Crystal & Space group & Method & Formation energy [eV per atom] \\
\hline
scandium aluminate (ScAlO3) & R3m, rhombohedral & DFT (r2SCAN) & -3.58 \\